Computed values

Compound  Space group  System  Method  Workfunction [eV]
trigonal intermetallic MgRh₃In₂  No. 164  (101̄0)-oriented surface, thickness t = 3.9 Å  HSE03  4.43
rhombohedral intermetallic Ni₃Cu  No. 166  (112̄0)-oriented surface, thickness t = 3.7 Å  BEEF-vdW  4.63
ScHfIr2  I4/mmm  (100) surface, 6.6 Å film  DFT-HSE06  4.32
orthorhombic intermetallic UPt  No. 63  (001)-oriented surface, thickness t = 4.0 Å  BEEF-vdW  3.92
CoPdNi5  R3m  (11-20) surface, 5.0 Å film  vdW-DF-C09  4.47
La2NiGaSi2  Imm2  (100) surface, 4.1 Å film  HSE03  2.65
rhombohedral intermetallic Ru₂CoNi₂Al₃  No. 160  (112̄0)-oriented surface, thickness t = 10.2 Å  BLYP  4.18
tetragonal intermetallic ZrCd  No. 129  (101)-oriented surface, thickness t = 8.7 Å  DFT-r2SCAN  3.64